Crystal  Symmetry  Functional  Result
rhombohedral Pb2S3SeSn2  R-3m, #166  TPSSh  calculated smallest direct gap 0.179 eV
orthorhombic O4PbSi  P222_1, #17  DFT-r2SCAN  energy of formation -1.78 eV per atom
monoclinic AlCdN3Si  P2_1, #4  DFT-PBEsol  lowest optical phonon at the zone centre (negative if imaginary) 110.7 cm⁻¹; mean electronic relative permittivity 5.410; long-wavelength refractive index (mean over directions) 2.326
tetragonal BaBe2P2  I4/mmm, #139  MACE-MPA-0 (machine-learned potential)  elastic constant C44 31.98 GPa; Poisson's ratio (Hill average) 0.269; longitudinal speed of sound in a polycrystal 5.508 km/s; transverse speed of sound in a polycrystal 3.094 km/s; elastic Debye temperature 387.4 K